Calculated properties

Crystal & Symmetry & System & Method & Remark & ⁶⁹Ga quadrupolar coupling constant C$_{Q}$ [MHz] & net spin within the atom's Voronoi cell [electrons] \\
\hline
wurtzite GaN & P63mc & Mg on Ga's site next to Mn on Ga's site, charge -1, spin 2, about Cs symmetry, nucleus: Ga with 4 N at 1.92 to 1.96 Å, 3.18 Å from the atom with the most spin, mean of 2 alike & DD-PBE0 on HSE06 geometries & - & -6.83 & 0.014 \\
monoclinic Ga$_{2}$O$_{3}$ & - & carbon at an interstitial site, charge +1, spin 1/2, about C1 symmetry, nucleus: Ga with 6 O at 1.92 to 2.07 Å, 2.68 Å from the atom with the most spin & r2SCAN on HSE06 geometries & this charge is never the stable one & -13.2 & 0.013 \\